First-principles data

Within DFT-r2SCAN, InCu2Pd9 (P4/mmm) is found to have a mean ε2 over 800–2500 nm (interband only, no Drude term) of 46.

Rh3Ho2Ge5 (Ibam) was studied in DFT-r2SCAN, where its mean ε2 over 800–2500 nm (interband only, no Drude term) equals 29.

Within DFT-r2SCAN, TiAs2 (Pnma) is found to have a mean ε2 over 800–2500 nm (interband only, no Drude term) of 30.

Bi2La4SbN2 (C2/m) was studied in r2SCAN+rVV10, where its mean ε2 over 800–2500 nm (interband only, no Drude term) equals 6.4.